First-principles data

With LAK on r2SCAN geometries, we obtain for a Ga atom (bonded to 4 O; 3.93 Å from the defect) at interstitial H (charge -1; as H on metal; nearest metals Ga at 1.7 Å, Zn at 1.7 Å, Ga at 3.0 Å, In at 3.3 Å and Ga at 3.4 Å) in amorphous InGaZnO₄ (a-InGaZnO₄) (remark: such values missed their lab check; a learned potential made the glass; the structure isn't a minimum in HSE06; usually not the lowest form at this charge) a quadrupole coupling C_Q of ⁷¹Ga of 14.5 MHz. Calculations on the reaction O-H* + MoCl5 → O-MoCl4* + HCl at a full inhibitor layer of butyl(dimethylamino)dimethylsilane (bound by SiMe2(nBu)(NMe2) + H* → SiC6H15* + C2H7N; 2.1 per nm²) on amorphous SiO₂ with 4.1×10¹⁴ OH/cm² (1.45 nm² cell) with optB88-vdW//r2SCAN+rVV10 (remark: not checked against measurements; one patch of a glass that a learned potential made; the slab has a lower form) yield a reaction energy (from the separated reactants to the adsorbed products) of 0.38 eV and a reaction energy (from the separated reactants to the separated products) of 0.18 eV.